formula  symmetry  case  functional  remark  mean atomic volume [Å³/atom]
Al5Cu6  C2/c  +3% (001) biaxial strain  PET-OMAD-S (machine-learned potential)  -  14.5
SnGeO2  Pnma  -  DFT (LDA)  -  15.3
Si5Sn  P2_1/m  -2% (001) biaxial strain  DFT-PBEsol  -  21.6
Cr2N3Zr  P-3m1  -  PET-OMat-S (machine-learned potential)  -  9.9
CdMnTe2  R3m  under 2 GPa pressure  PET-OMat-S (machine-learned potential)  not the ground state  32.5
O6ScY3  Cmc2_1  -  DFT-PBE  -  13.8
GaIr2Sn  P-6m2  -  DFT-PBEsol  -  17.7
As8GaIn7  Pm  -0.75% (001) biaxial strain  DFT (LDA)  -  26.5